Q: What does r2SCAN on r2SCAN+rVV10 geometries give for a Hf atom (in Cl3Hf; bonded to 3 Cl, and to O of the surface) of the adsorbed product of the step O-H* + HfCl4 → O-HfCl3* + HCl on SiO₂ (amorphous, dried, strained and exposed Si, free OH: 1.4/nm²) (θ = 0.69 nm⁻²) (remark: one small patch, and a learned potential made the glass; the surface is metastable, as it has a lower form; the product may have lower forms)?
A: The Bader charge of Hf (ground state) is 2.40 e, the Bader charge of Hf (with the core hole, counting its charge) is 2.45 e and the adsorbate's gain of Bader electrons with the core hole (which overstates the charge transfer) is 0.24.